Computed values

Within PET-MAD-S 1.6 (machine-learned potential), the (110) intermetallic Ir3InAl2 surface [P4/mmm] (4.2 Å slab) is found to have an E_surf of 2.0 J/m^2.
A substitutional beryllium impurity at the iron site in LiLa2FeO6 (lithium lanthanum iron oxide) [R-3] (1-in-4 replacement) was studied in r2SCAN (remark: not the ground state), where its maximum local spin moment equals 2.461 μ_B.
Within rVV10, a substitutional lead impurity at the indium site in intermetallic MgLaAgIn [F-43m] (1-in-8 replacement) (remark: doubtful: it includes the strain energy of another functional's geometry) is found to have a substitutional energy of 0.1 eV.
A substitutional selenium impurity at the zinc site in kesterite-type Cu2ZnSnS4 (1-in-4 replacement) was studied in MACE-MPA-0+D3(BJ) (machine-learned potential), where its substitutional energy equals 2.8 eV.
HfZrTiNi4AsP3 [Pm] was studied in LDA (remark: doubtful: it includes the strain energy of another functional's geometry), where its ΔH_mix relative to HfZrTiNi4As4 (Pm) and HfZrTiNi4P4 (Pm) equals -15.94 meV per atom.
ZrSe2I2 [C2/m] was studied in HSE06+D3, where its computed minimum direct band gap equals 2.035 eV.
Within PBEsol, intermetallic ThBi [Imma] is found to have a near-Fermi-level density of states (DOS, window half-width ≈ 0.4 eV) of 0.993 states/eV per atom.
the (100) Sr2Ti2Bi2OF2 surface [I4/mmm] (6.1 Å slab) was studied in LDA, where its work function Φ equals 2.5 eV.
Within PBEsol, the (110) intermetallic Ba4PtAg2 surface [C2/m] (9.0 Å slab) is found to have a near-Fermi-level density of states (DOS, window half-width ≈ 0.2 eV) of 0.804 states/eV per atom.
the (0001) intermetallic MnPt3 surface [P6_3/mmc] (6.7 Å slab) was studied in PBEsol, where its near-Fermi-level density of states (DOS, window half-width ≈ 0.2 eV) equals 1.133 states/eV per atom and its maximum local spin moment equals 3.908 μ_B.
A substitutional arsenic impurity at the silicon site in TaIrSi (tantalum iridium silicide) [F-43m] (1-in-16 replacement) was studied in LDA (remark: doubtful), where its total spin magnetic moment of the cell equals 0.002 μ_B and its maximum local spin moment equals 0.000 μ_B.
Within HSE06, neutral hydrogen in an interstitial position in CdSn7O8 (cadmium tin oxide) [Pmm2] (supercell of 32 atoms) is found to have a near-Fermi-level density of states (DOS, window half-width ≈ 0.4 eV) of 0.067 states/eV per atom.
A (001)-oriented slab of Ir2O2F3 (with a thickness of about 11 Å, orientation given in the ordered crystal's own axes) was studied in GAM (remark: doubtful: the cells may be in different spin or electronic states, so their differences needn't come from the stated change), where its near-Fermi-level density of states (DOS, window half-width ≈ 0.2 eV) equals 0.659 states/eV per atom.
Within PBEsol, BaV2F6 (barium vanadium fluoride) [P-31m] (remark: not the ground state) is found to have a maximum local spin moment of 2.365 μ_B.
Within rVV10, a sheet of NiCO5 [P1] (1 layer) (remark: doubtful: the run may have ended in a false, metastable or unconverged electronic or spin state) is found to have an electron affinity χ of 6.3 eV.
A substitutional germanium impurity at the carbon site in Nb2C (niobium carbide) [P-3m1] (1-in-9 replacement) was studied in BEEF-vdW, where its substitutional energy equals 4.0 eV.
Within r2SCAN, a neutral phosphorus self-interstitial in LiSrP (lithium strontium phosphide) [P6_3/mmc] (supercell of 24 atoms) is found to have a maximum host-atom displacement of 1.008 Å.
Within LDA, a substitutional antimony impurity at the silicon site in orthorhombic SiS2 (1-in-12 replacement) is found to have a total spin magnetic moment of the cell of 1 μ_B and a maximum local spin moment of 0.298 μ_B.
the (001) rock-salt CrN surface [Fm-3m] (6.1 Å slab) was studied in LDA (remark: not the ground state), where its near-Fermi-level density of states (DOS, window half-width ≈ 0.2 eV) equals 0.931 states/eV per atom, its near-E_F spin polarization equals 28.41 %, its maximum local spin moment equals 1.677 μ_B, its MAE (positive for easy axis) equals 0.013 meV per atom, its magnetocrystalline anisotropy energy per unit film area (positive for an easy axis) equals 0.155 mJ/m² and its element-resolved orbital moment for the most magnetic element equals -0.027 μ_B.
Within r2SCAN, CuHgF5 (copper mercury fluoride) [P-1] is found to have a computed maximum gap around the Fermi energy of 1.749 eV and a computed electronic gap between occupied and empty levels of 0.649 eV.
A neutral yttrium-site vacancy in Cs2LiYI6 (cesium lithium yttrium iodide) [Fm-3m] (supercell of 40 atoms) was studied in HSE06, where its computed maximum gap around the Fermi energy equals 3.620 eV.
Within PBEsol, a substitutional hafnium impurity at the copper site in delafossite ScCuO2 [R-3m] (1-in-7 replacement) is found to have a substitutional energy of -0.4 eV.
the (110) intermetallic Fe2Al surface [I4_1/amd] (6.3 Å slab) was studied in r2SCAN, where its work function Φ equals 4.1 eV.
The (110) surface of Fe2PtPdNi2 [P4/mmm] (7.4 Å film) was studied in HSE06, where its computed VBM–CBM gap equals 0.0 eV.
Within HSE06, a neutral Au-on-Al antisite in YAuAgAl [F-43m] (32-atom cell) is found to have a near-Fermi-level density of states (DOS, window half-width ≈ 0.4 eV) of 0.332 states/eV per atom.
the (111) vacancy-ordered double perovskite Rb2PdI6 surface (19.1 Å slab) was studied in BLYP, where its E_vac − E_VBM equals 5.4 eV.
Within EAM (force field), the (11-20) intermetallic CoAg2Cu surface [R3m] (8.1 Å slab) is found to have an E_surf of 1.2 J/m^2.
Within HISS, the (110) surface of RbKNaSb [F-43m] (5.8 Å film) (remark: doubtful: it includes the strain energy of another functional's geometry) is found to have an E_surf of 0.2 J/m^2.
Within HSE06, a substitutional tin impurity at the gallium site in intermetallic Mg8Ga [I4/mmm] (1-in-8 replacement) is found to have a near-Fermi-level density of states (DOS, window half-width ≈ 0.4 eV) of 0.331 states/eV per atom.
Within optPBE-vdW, a neutral tungsten-on-aluminum antisite defect (site 2 of 4) in intermetallic WMoPtAl9 [P312] (pure-element reservoirs, 36-atom supercell) is found to have an E_form of 1.0 eV.
Within PET-OMat-S+D3(BJ) (machine-learned potential), a neutral germanium self-interstitial in Sn3GeO8 [Cm] (pure-element reservoirs, 36-atom supercell) (remark: doubtful: a label or description may not fit the structure that was computed) is found to have an E_form of 0.0 eV.
Within SevenNet-l3i5+D3(BJ) (machine-learned potential), Na2ZrTeO6 [R-3] (remark: without LO-TO splitting) is found to have a maximum zone-center phonon frequency (no LO-TO splitting) of 832 cm-1.